InGaAlSb$_3$ (No. 156), (11$\bar{2}$0) face, 6.6 Å slab
functional: PW91
electron affinity: 4.67 eV

CdHgZnS$_3$ (No. 156)
functional: PBEsol
remark: without LO-TO splitting
highest zone-center phonon: 321 cm⁻¹

zinc-blende boron phosphide
functional: PBEsol
lattice constant a: 4.521 Å
density: 3.003 g/cm³
mean distance to the nearest neighbour: 1.958 Å
mean distance from P to its 4 nearest neighbours: 1.958 Å
experimental value: a = 4.538 Å, density 2.9 g/cm³

TaWGeSi$_3$ (No. 38), (010) face, 9.2 Å slab
functional: PBEsol
density of states within about 0.2 eV of the Fermi level: 0.553 states/eV per atom